DFT results

PET-MAD, in a cluster expansion on structures that the potential relaxed and DFT didn't run on tetragonal Ti₄WN₄ (I4/m), pair: Ti W (remark: or higher) finished: complete disordering temperature (MLIP-based cluster expansion) = 4000 K